| compound | case | functional | remark | energy change on dissociation at 0 K [eV] |
|---|---|---|---|---|
| gas-phase dissociation Fe(CO)3(CNMe)⁻ → Fe(CO)3 + CNMe⁻ (as loosely held pieces) | CNMe: methyl isocyanide | ωB97M-V//ωB97X-D3(BJ) | not checked against measurements | 3.08 |
| gas-phase dissociation Mo(tBu)Cl5⁻ (rearranged) → MoCl5 + tBu⁻ | - | ωB97M-V//ωB97X-D3(BJ) | not checked against measurements; far from the other functionals; spin-contaminated; lacks the spin-orbit correction | 4.83 |
| gas-phase dissociation IrCp(NH3)⁺ → IrCp⁺ + NH3 | - | ωB97M-V//ωB97X-D3(BJ) | not checked against measurements | 2.35 |
| the gas-phase dissociation TaO(OMe)3⁻ → Ta(OMe)3 + O⁻ | - | ωB97M-V//ωB97X-D3(BJ) | not checked against measurements; the ion is at best metastable | 6.04 |
| gas-phase reaction Mo(OAc)2⁻ → Mo(OAc) + OAc⁻ | - | ωB97M-V//ωB97X-D3(BJ) | not checked against measurements; a ground state's spin is unsure | 2.54 |
| SiHFCl2⁻(g) → SiFCl2(g) + H⁻(g) | - | ωB97M-V//ωB97X-D3(BJ) | not checked against measurements | 3.51 |
| CI + N⁺ dissociation channel of isolated ICN⁺ | parent molecule: cyanogen iodide | ωB97M-V//ωB97X-D3(BJ) | not checked against measurements | 12.18 |
| VOCl2⁻(g) → VOCl(g) + Cl⁻(g) | - | ωB97M-V//ωB97X-D3(BJ) | not checked against measurements; unsure, as CCSD(T) disagrees | 3.30 |
| the gas-phase dissociation TiCl(OH)3⁺ → TiCl(OH)2 + OH⁺ | - | ωB97M-V//ωB97X-D3(BJ) | not checked against measurements | 6.75 |
| gas-phase dissociation SnHEt2⁺ → SnHEt⁺ + C2H5 | - | ωB97M-V//ωB97X-D3(BJ) | not checked against measurements | 2.89 |
| the gas-phase dissociation AsO2I⁺ → AsO2⁺ + I | - | ωB97M-V//ωB97X-D3(BJ) | not checked against measurements | 1.05 |
| O loss from SO3⁺ to give SO2⁺ in the gas phase | - | ωB97M-V//ωB97X-D3(BJ) | not checked against measurements | 2.92 |